First-principles data

Calculations on pyrochlore Dy₂Ti₂O₇ with r²SCAN yield a vibrational free energy (50 K) of 63 meV/atom, a vibrational free energy (100 K) of 60 meV/atom, a vibrational free energy (200 K) of 49 meV/atom, a vibrational free energy (298 K) of 30 meV/atom, a vibrational free energy (600 K) of -65 meV/atom and a vibrational free energy (1000 K) of -246 meV/atom.

With r²SCAN, we obtain for K₂PdF₄ (potassium palladium fluoride) (No. 12) a vibrational free energy (50 K) of 41 meV/atom, a vibrational free energy (100 K) of 37 meV/atom, a vibrational free energy (200 K) of 20 meV/atom, a vibrational free energy (298 K) of -7 meV/atom, a vibrational free energy (600 K) of -130 meV/atom and a vibrational free energy (1000 K) of -351 meV/atom.